Simulation summary

formula	symmetry	system	functional	remark	result
ZrN (zirconium nitride)	Fm-3m, no. 225	free-standing [111] NW (diameter 0.44 nm), longitudinal transport at 300 K, one 10-atom Zr5N5 unit per period	RPBE on rescaled r²SCAN geometries	not checked against measurements	ballistic conductance (Fermi level shifted by -0.2 eV) 0.329 G₀; ballistic conductance (Fermi level shifted by -0.1 eV) 0.0449 G₀; ballistic conductance (Fermi level shifted by +0.1 eV) 0.0294 G₀; ballistic conductance (Fermi level shifted by +0.2 eV) 0.359 G₀
AlB2-type magnesium diboride	-	-	LAK	not checked against measurements	ballistic conductance per area (across the (0001) plane) 0.691 ×10¹⁵ S/m²; ballistic conductance per area (across the (10-10) plane) 0.823 ×10¹⁵ S/m²; ballistic conductance per area (across the (11-20) plane) 0.825 ×10¹⁵ S/m²; ballistic conductance per area (across the (10-11) plane) 0.794 ×10¹⁵ S/m²; ballistic conductance per area (mean over all planes) 0.797 ×10¹⁵ S/m²
SiMe3Cl adsorbed on a free monolayer of h-BN	-	not dissociated, surface concentration 0.74E14 cm-2	ωB97M-V//r²SCAN+rVV10	not checked against measurements	adsorption energy (negative if bound) -0.41 eV
product complex of the gas-phase ligand exchange Pt(acac)2 + Zn(C2H5)2 → Pt(C2H5)(acac) + Zn(C2H5)(acac)	-	singlet; acac: acetylacetonate	PBE0-D3(BJ)//ωB97X-D3(BJ)	not checked against measurements	enthalpy at 298 K relative to the separated reactants -117.4 kJ/mol
SiC (silicon carbide)	F-43m, no. 216	substitutional N on the C site at the (111) extrinsic stacking fault, charge state +1	PBEsol on r²SCAN geometries	not checked against measurements	segregation energy (on the site nearest the fault plane, negative if bound, from the side of the polar fault on which the guest's energy is lower) 0.163 eV; segregation energy (on the lowest site near the fault, negative if bound, from the side of the polar fault on which the guest's energy is lower) 0.040 eV
3C-SiC (F-43m) containing 3.0×10²¹ cm⁻³ of substitutional Te_C (6.25% of the C sublattice)	-	periodically repeated neutral dopants, lattice constants fixed at the undoped r2SCAN values, no SOC	r2SCAN	not checked against measurements	shift on doping of the lowest level into which the valence band edge splits -0.958 eV; spectral weight of the lowest level into which the valence band edge splits 19 %; shift on doping of the second-lowest level into which the valence band edge splits 0.172 eV; spectral weight of the second-lowest level into which the valence band edge splits 77 %
a-InGaZnO4 at a low density of 5.53 g/cm³	-	O atom (neighbours Ga at 1.85 Å (which has 4 O), Ga at 1.87 Å (4 O), Zn at 2.02 Å (4 O)), pristine, quenched model 2	LAK ΔSCF on r²SCAN geometries	not checked against measurements; a learned potential made the glass	core-level O 1s binding-energy shift (relative to its element's mean in the defect-free film) 0.41 eV
amorphous In-Ga-Zn oxide (In:Ga:Zn = 2:1:1)	-	O atom (neighbours Ga at 1.92 Å (which has 6 O), In at 2.01 Å (5 O), In at 2.06 Å (4 O); 3.33 Å from the defect) at an O vacancy holding one H (charge -1; as H on metal; the missing O was bonded to 3 In and 1 Zn; nearest metals Zn at 1.9 Å, In at 2.2 Å, In at 2.2 Å, In at 2.8 Å and Zn at 3.5 Å)	LAK ΔSCF on r²SCAN geometries	not checked against measurements; a learned potential made the glass; it may ionize in a larger cell; metals trap two of the electrons, and in HSE06 such forms are almost never as stable as charge +1; without the cell's charged background, about 0.2 eV higher per unit of positive charge	core-level O 1s binding-energy shift (relative to its element's mean in the defect-free film) -0.12 eV
one Li atom on free-standing monolayer 1H-WS2 with two S vacancies, one in each face and as close as they can be	-	-	RPBE on r²SCAN+rVV10 geometries	the same calculation in r2SCAN+rVV10 missed its lab check	binding energy (at its deepest site, against the free atom, positive if bound) 1.95 eV; energy relative to an adatom on the pristine sheet (at its deepest site) -1.01 eV
a-SiO2 surface at a free OH coverage of 1.4 per nm²	-	one impact of a neutral 35 eV Ar atom, incident along the normal, aimed at a point 0.1 Å from the highest Si atom, on a line that passes 1.28 Å from O at the top and 1.96 Å from H 0.1 Å above the top, slab at 0 K, depths below the host's highest atom, negative above it	r²SCAN molecular dynamics	one trajectory, not a mean; a learned potential made the glass	depth of the projectile (at 39.8 fs) -0.33 Å; depth of the projectile (at 56.2 fs) -0.81 Å; depth of the projectile (at 71 fs) -1.31 Å; depth of the projectile (at 86 fs) -1.81 Å
gas-phase reaction MoOCl4 + SiH3OH → Mo(OSiH3)(OH)Cl4	-	second reactant: a molecular model of a lone silanol, in its smallest model; surface modeled: silica	CCSD(T)//ωB97X-D3(BJ)	not checked against measurements	reaction enthalpy at 298 K 44.8 kJ/mol
a-In-Zn-O (cation ratio In:Zn = 1:3)	-	Zn atom (bonded to 4 O; 3.01 Å from the defect) at an O vacancy holding one H (charge +1; as H on metal; the missing O was bonded to 2 In and 2 Zn; nearest metals Zn at 1.8 Å, In at 2.2 Å, In at 2.4 Å, Zn at 2.6 Å and Zn at 3.0 Å)	LAK on r²SCAN geometries	such values missed their lab check; a learned potential made the glass; the sign means little, as η is near 1	quadrupole coupling C_Q of ⁶⁷Zn -14.7 MHz
perovskite SrTiO3 with 1 Sc for Ti and 1 Ta for Ti in 8 formula units	-	lowest arrangement found, stress-free, space group Cm, pseudocubic axes a ≤ b ≤ c	LDA	the same calculation in r2SCAN+rVV10 missed its lab check; functionals give different space groups; the cell is polar, so this may be a frozen ferroelectric's response; omits the quantum motion that keeps real SrTiO3 non-polar	soft-mode frequency along a 97 cm-1; soft-mode frequency along b 33 cm-1; soft-mode frequency along c 33 cm-1; soft-mode share of the ionic permittivity along a 0.15; soft-mode share of the ionic permittivity along b 0.63; soft-mode share of the ionic permittivity along c 0.63
P at the Σ7 (321)[-111] symmetric tilt grain boundary in bcc Mo	-	substituting for Mo, 2.69 solute atoms per nm²	r2SCAN	the solute changed the boundary's structure	shortest P-Mo distance 2.42 Å; Bader charge of the P solute -1.12 e; expansion normal to the boundary, relative to the clean one -0.20 Å
breakdown of Ti(HI)(NH)I already adsorbed on N/Ti-terminated TiN(100) into Ti(NH)I* and HI*	-	-	RPBE//rev-vdW-DF2	this method puts whole depositions too far uphill	reaction energy (each species adsorbed separately) 0.26 eV
zinc-blende aluminum phosphide	F-43m, no. 216	tin incorporated on the phosphorus sublattice, 1E20 defects/cc, defect charge -1, free-carrier scattering off	r²SCAN + T-matrix and Boltzmann transport	this method missed its lab check on dopants that give free carriers; the defect's scattering is probably a little low	mean phonon-defect scattering rate (1 THz) 0.54 ns⁻¹; mean phonon-defect scattering rate (1.5 THz) 4.9 ns⁻¹; mean phonon-defect scattering rate (2 THz) 56 ns⁻¹; mean phonon-defect scattering rate (3 THz) 120 ns⁻¹; mean phonon-defect scattering rate (4 THz) 100 ns⁻¹; mean phonon-defect scattering rate (6 THz) 100 ns⁻¹
gas-phase reaction PH2(OiPr) → PH3 + Me2CO	-	-	ωB97M(2)//PBE0-D3(BJ)	not checked against measurements	reaction enthalpy at 298 K 43.6 kJ/mol
dissociation of adsorbed CH3NC(CH3)NC into adsorbed CH2NC(CH3)NC and H on the Co/Si-terminated CoSi(100) surface	-	-	harmonic transition-state theory on r²SCAN+rVV10//rev-vdW-DF2	the same calculation in rev-vdW-DF2 missed its lab check on barriers; the slab's lower magnetic state isn't used	log10 of the forward rate constant in s⁻¹ (200 °C) 6.6; log10 of the forward rate constant in s⁻¹ (300 °C) 7.6; log10 of the forward rate constant in s⁻¹ (400 °C) 8.2; log10 of the backward rate constant in s⁻¹ (300 °C, per site at unit coverages) 9.5
gas-phase ion-pair formation e⁻ + SiMe(NCO) → SiMe⁺ + NCO⁻ + e⁻	-	-	r²SCAN-D4//ωB97X-D3(BJ)	not checked against measurements	thermochemical threshold energy at 0 K 8.51 eV
CH2C(O)CHCCHCH(ads) on Rh(111)	-	-	r²SCAN+rVV10//rev-vdW-DF2	the same calculation in rev-vdW-DF2 missed its lab check; the slab's lower magnetic state isn't used	formation energy (against CH4(g), H2O(g) and H2(g)) 5.93 eV
hydroxylated (-111) surface of monoclinic ZrO2, with 4.5 bridging OH groups per nm²	-	reaction C4H9S* → C4H8 + S* + H* at a full inhibitor layer of butanethiol (bound by BuSH + OH* → C4H9S* + H2O; 3.0 per nm²), 1.33 nm² supercell	r²SCAN+rVV10	-	Bader charge of the reacting O atom at the transition state -1.33 e; Bader charge of the reacting S atom at the transition state -0.95 e; Bader charge of the reacting H atom at the transition state 0.56 e
monoclinic hafnium oxide	P21/c, no. 14	interstitial copper, charge 0, spin 1/2, about C1 symmetry, nucleus: Hf with 7 O at 2.05 to 2.24 Å, 4.83 Å from the atom with the most spin	HSE06	hardly checked against measurements for such a metal; this charge is never the stable one; the orbital term is left out, and may be large; the isotropic part lacks core polarization	principal ¹⁷⁷Hf hyperfine value (smallest in size) 21.9 MHz; principal ¹⁷⁷Hf hyperfine value (middle in size) 23.5 MHz; principal ¹⁷⁷Hf hyperfine value (largest in size) 24.4 MHz
C out-diffusion at the Al/Co-terminated CoAl(110) surface	-	1.5 C nm⁻², initial state: lowest-energy site 2.15–4.3 Å deep, final state: lowest-energy site ≤ 2.15 Å deep	rev-vdW-DF2 + harmonic transition-state theory	not checked against measurements; a whole plane shifted sideways, so it may depend on the slab's size	log10 of the rate constant in s⁻¹ (200 °C) 5.3; log10 of the rate constant in s⁻¹ (300 °C) 6.7; log10 of the rate constant in s⁻¹ (400 °C) 7.7
Ir(111) slab with a p(2×2) array of O adatoms in threefold fcc positions (¼ monolayer)	-	Ga atom (in CH3Ga; bonded to C, and to 3 Ir of the surface) of reacted GaMe3 (split into CH3Ga (on Ir) and 2 × CH3 (on Ir)), θ = 0.98 nm⁻²	PBEsol ΔSCF on r²SCAN+rVV10 geometries	its lab check passed, but had no case like this; its calibration, in a metal, may not carry over; other products may be lower	core-level Ga 2p3/2 binding energy (from the Fermi level, calibrated to one measured line) 1116.40 eV